First-principles data

GGA-PBEsol run on Q³ α-cristobalite SiO2(101) surface (4.9 SiOH nm⁻²), band of the Si-O stretch of O bonded to Hf and Si (one mode per cell) at the reacting site after the step O-H* + HfCp2Me2 → O-Hf(C5H5)2Me* + CH4, 1.6 nm² supercell (remark: such values missed their lab check in r2SCAN+rVV10; the product may have lower forms) finished: ω_harm = 1013 cm^-1
detailed balance with unit sticking on r2SCAN+rVV10//rev-vdW-DF2 run on CH3I adspecies on the Al termination of NiAl(100) (remark: the same calculation in rev-vdW-DF2 missed its lab check on binding energies) finished: log10 of the desorption rate constant in s⁻¹ at 200 °C = 7.4, log10 of the desorption rate constant in s⁻¹ at 300 °C = 8.6, log10 of the desorption rate constant in s⁻¹ at 400 °C = 9.5
ωB97M-V/SMD//B3LYP-D4 run on the aqueous oxidation of the Si-Si bond of Si(OH)-Si at a corner of a ten-atom cage cut from silicon and capped with H, as on a (111) face (a cluster model of silicon) by peracetic acid with HF, 3 further explicit waters, etchant at 1 mol/L, its parts already together, multistep oxidation (remark: this method missed its lab check) finished: in vacuo electronic energy contribution to the free energy of activation at 25 °C = 14.6 kJ/mol, solvation part of ΔG_act (continuum model, T = 25 °C) = 13.2 kJ/mol, ZPE correction to the activation free energy at 25 °C = 0.4 kJ/mol, thermal correction to ΔH‡ at 25 °C (ZPE not included) = -1.5 kJ/mol, activation entropy term −TΔS‡ at 25 °C = 61.4 kJ/mol
rev-vdW-DF2 run on aminated monoclinic HfO2(001) with 3.8 bridging NH2 and 3.8 bridging OH per square nanometre, band of the bend of NH bonded to two Hf and Si (the higher in wavenumber of 2 such; one mode per cell) at the reacting site after the step N-H* + SiMe3(NMe2) → N-SiMe3* + HNMe2, 1.1 nm² supercell (remark: not checked against measurements; the product may have lower forms) finished: infrared band strength per cell for out-of-plane polarisation = 27 km/mol
r²SCAN run on ditungsten nitride (No. 141), hafnium on the tungsten site finished: q_Bader(Hf) = 1.63 e, atomic magnetic moment of hafnium = 0 μ_B, relaxation volume = 4.0 Å^3, minimum Hf-N distance = 2.18 Å
r²SCAN run on moly disilicide (No. 139), (001) cleavage through a layer of substitutional Hf on Mo sites, C11b structure, 2.44 Hf per nm² or 1 per 4 primitive cells of the plane, charge-neutral cell, cleaved between atomic planes 1.33 Å apart, Si-terminated on both sides finished: unrelaxed separation energy at an opening displacement of 2.2 Å = 4.410 J m-2, unrelaxed cleavage energy at full separation = 4.766 J m-2
G0W0@ωB97X-D3(BJ)//ωB97X-D3(BJ) run on gaseous SiCl2I, name: dichloroiodosilyl radical (remark: not checked against measurements) finished: binding energy of occupied level 1, counted from the highest, with levels of like energy grouped = 9.0 eV, binding energy of occupied level 2, counted from the highest, with levels of like energy grouped = 10.4 eV, binding energy of occupied level 3, counted from the highest, with levels of like energy grouped = 10.7 eV, binding energy of occupied level 4, counted from the highest, with levels of like energy grouped = 12.0 eV, binding energy of occupied level 5, counted from the highest, with levels of like energy grouped = 12.2 eV, binding energy of occupied level 6, counted from the highest, with levels of like energy grouped = 12.4 eV
r2SCAN on r2SCAN+rVV10 geometries run on hydroxylated (0001) slab of wurtzite ZnO (bridging OH: 5.6 nm⁻²), surface Zn atom (bonded to 4 O; 1.3 Å below the adsorbate-free surface's top heavy atom; one of 4 alike) beside reacted GaEt3 (split into C4H10Ga (on O) and C2H5 (on Zn)), surface coverage 0.92 nm⁻² (remark: the slab has an unscreened polarization field; other products may be lower) finished: atoms-in-molecules (AIM) charge on Zn in the ground state = 1.29 e, atoms-in-molecules (AIM) charge on Zn with the core vacancy present and its charge counted = 1.86 e, difference between the highest and lowest initial-state Zn 2p3/2 shifts of like atoms = 0.11 eV
r2SCAN molecular dynamics run on trisilicon tetranitride, struck Si lattice atom, β-Si3N4 lattice, 182 atoms, T = 0 K, primary knock-on atom with 4 bonds to N, launched about 3° off [0001] at 31° to the vector to a bonded neighbour, aimed to miss the Si atom 2.9 Å ahead by 0.1 Å (remark: not checked against measurements; from the kinematics of one head-on collision with a free atom) finished: threshold H ion energy for any lasting displacement damage = 762 eV, threshold He ion energy for any lasting displacement damage = 234 eV, threshold B ion energy for any lasting displacement damage = 127 eV, threshold F ion energy for any lasting displacement damage = 106 eV, threshold Ar ion energy for any lasting displacement damage = 105 eV, threshold As ion energy for any lasting displacement damage = 129 eV
B3LYP-D4/C-PCM run on third transition state in the aqueous cleavage of the Si-Si bond of Si(OH)F-Si on an edge of a ten-atom cage cut from silicon and capped with H, as on a (100) face (a cluster model of silicon) by water (helped by H3PO4), 3 further explicit waters, etchant at 1 mol/L, associative path; at this point: H transfer finished: length of the Si–Si bond to the leaving group = 4.132 Å, magnitude of the unstable-mode frequency = 864 cm^-1
r²SCAN run on N on O's site in amorphous Ga-Zn oxide (Ga:Zn = 1:2), charge +1, as N bonded to an O, with O bonded to Ga at 1.92 Å, Ga at 1.99 Å, and N bonded to Ga at 1.93 Å, Zn at 2.04 Å, Ga at 2.11 Å (remark: a learned potential made the glass) finished: O–N bond distance = 1.542 Å, highest defect-mode frequency in the harmonic, fixed-host approximation = 750 cm^-1, Bader charge q_Bader of that O = -0.93 e, Bader charge q_Bader of that N = -0.89 e
HSE06 ΔSCF run on a-SiO2/a-InGaZnO4 stack, O atom (bonded to 2 Ga at 1.81 to 1.82 Å with an angle of 151°; 1.9 Å from the defect's centre; 3.9 Å into the amorphous InGaZnO4 from the interface) at a Ga vacancy with added 2 H (charge -1; 2.4 Å into the amorphous InGaZnO4 from the interface) in a stack (remark: atoms' shifts narrowly missed their lab check; one small model of the interface; includes a wider rearrangement of the stack; atoms move off their sites) finished: O 1s chemical shift from the average binding energy in the bulk-like region of the amorphous InGaZnO4 in the absence of the defect = -0.21 eV
HSE06 on r2SCAN+rVV10 geometries run on HfS2:Cl (space group P-3m1) with Cl substituting 5.56% of S, [Cl_S] = 1.7×10²¹ cm⁻³, layered bulk, neutral dopants in a periodic supercell, undoped r2SCAN+rVV10 lattice parameters, without SOC (remark: not checked against measurements) finished: rms electron–defect scattering matrix element of the dopant multiplied by supercell volume Ω, for q = 0.76 Å⁻¹ at 0.17 eV from the conduction band edge = 20 eV Å³
PBE0-D3(BJ)/SMD//B3LYP-D4 with no outer waters and a literature proton hydration energy run on [Bi(C2H8N2)(H2O)5]3+ = [Bi(C2H8N2)(OH)(H2O)4]2+ + H+ (aqueous), ligand, in any protonation state: ethylenediamine (remark: the same calculation in ωB97M-V/SMD missed its lab check; the method's mean absolute error on like measurements is 4.1 log units) finished: acid ionization constant (pK_a) at 25 °C = 0.6
r²SCAN run on tantalum disilicide (No. 180), B at a vacancy trap on the Ta sublattice (remark: not checked against measurements) finished: common logarithm of the vacancy content per matrix atom that puts half of the B in B–vacancy complexes at 100 °C = -10.5, common logarithm of the vacancy content per matrix atom that puts half of the B in B–vacancy complexes at 400 °C = -6.3, common logarithm of the vacancy content per matrix atom that puts half of the B in B–vacancy complexes at 800 °C = -4.3
r²SCAN run on hexagonal germanium(IV) oxide, palladium on the germanium site finished: dNN(Pd–O) at q = +4 = 1.81 Å, off-centre displacement of the Pd atom at charge +4 = 1.99 Å, dNN(Pd–O) at q = +3 = 1.87 Å, off-centre displacement of the Pd atom at charge +3 = 1.63 Å, dNN(Pd–O) at q = +1 = 1.85 Å, off-centre displacement of the Pd atom at charge +1 = 0.24 Å
GGA-PBEsol run on one Cr atom adsorbed on clean p(2×2)-reconstructed Si(100) with asymmetric dimers (remark: the same calculation in r2SCAN+rVV10 missed its lab check on barriers; the adatom is metastable, as it's lower once it enters or rearranges the surface; probably depends on the cell's size) finished: lowest-barrier direction's hop activation energy = 0.621 eV
binary-encounter-Bethe (BEB) theory on G0W0 levels//ωB97X-D3(BJ) run on gaseous SiMe3(OiPr), name: isopropoxytrimethylsilane (remark: not checked against measurements) finished: total electron-impact ionization cross section at 10 eV = 0.00528 Å², total electron-impact ionization cross section at 12 eV = 0.461 Å², total electron-impact ionization cross section at 15 eV = 2.44 Å², total electron-impact ionization cross section at 20 eV = 7.88 Å², total electron-impact ionization cross section at 30 eV = 15.7 Å², total electron-impact ionization cross section at 50 eV = 22.0 Å²
DD-PBE0 on HSE06 geometries run on alpha-aluminum(III) oxide (No. 167), scandium on the aluminum site, charge +1, spin 1/2, about C1 symmetry, nucleus: Al with 6 O at 1.84 to 1.97 Å, 1.92 Å from the atom with the most spin (remark: the isotropic part lacks core polarization) finished: ²⁷Al Fermi contact coupling A_iso = -14.9 MHz, ²⁷Al anisotropic hyperfine constant b (A∥ = a + 2b) = 0.97 MHz
GGA-PBEsol run on gold (No. 225), Cr solute substituting for Au at the 60° dislocation with Burgers vector 1/2⟨110⟩, 1/2⟨110⟩(111) slip system, dislocation line along ⟨110⟩, one defect every 8.7 Å along the dislocation finished: shortest interatomic distance to Cr in the bulk crystal = 2.85 Å, q_Löwdin(Cr), bulk = 0.32 e, Hirshfeld magnetic moment of Cr in the bulk = 3.53 μ_B
ωB97M-V//ωB97X-D3(BJ) run on the gas-phase silylation InF3 + SiH2Cl2 → In(SiHCl2)F2 + HF (remark: not checked against measurements) finished: heat of reaction ΔH at 298 K = -2.3 kJ/mol, Gibbs free energy of reaction at 100 °C and 1 bar = 1.9 kJ/mol, Gibbs free energy of reaction at 200 °C and 1 bar = 3.7 kJ/mol, Gibbs free energy of reaction at 300 °C and 1 bar = 5.5 kJ/mol, Gibbs free energy of reaction at 400 °C and 1 bar = 7.4 kJ/mol
r2SCAN+rVV10 run on pristine Ru(0001), band of the C-O stretch of CO bonded to Ni and Ru (2 modes per cell) at the reacting site after the step Ni(CO)4 → Ni(CO)3* + CO*, 1.0 nm² supercell (remark: the product may have lower forms) finished: mean internuclear distance r of the bonds taking part in the stretch = 1.167 Å, Cartesian spring constant between the bonded atoms along the internuclear axis = 87.3 eV/Å²
harmonic transition-state theory on r2SCAN+rVV10//rev-vdW-DF2 run on reaction MoH2(EtCp)2* → MoH(EtCp)2* + H* on Mo(110) precovered with 9.1 CO per nm², 1.75 nm² surface supercell (remark: the same calculation in rev-vdW-DF2 missed its lab check on clean surfaces' barriers; may be too fast, as any rise to the separated fragments isn't counted) finished: log10 of the unblocked reaction probability per gas-surface encounter at 300 °C (no blocking by the layer) = 0.0
r²SCAN run on amorphous In-Zn oxide (In:Zn = 5:1), O atom (bonded to 4 In at 2.06 to 2.46 Å), defect-free, quenched sample 5 (remark: such values missed their lab check; a learned potential made the glass) finished: ¹⁷O quadrupolar coupling constant C_Q = -3.24 MHz, η (EFG) = 0.85